Calculated properties

diffusion of the pair of substitutional As and a vacancy on Si sites along the (011) twin boundary in C54 TiSi2 (axes labelled shortest to longest as a, b, c) was studied in r2SCAN meta-GGA (remark: not checked against measurements), where its segregation energy referenced to the identical defect in bulk TiSi2 (negative values favor segregation) equals -0.58 eV.